Within vdW-DF2, Mo(NtBu)2(NMe2)2 adsorbed on W(110), with half a layer of O in threefold hollows (2×1) (non-dissociative adsorption, θ = 0.59 nm⁻²) is found to have a minimum N-W distance between adsorbate N and surface W of 2.42 Å.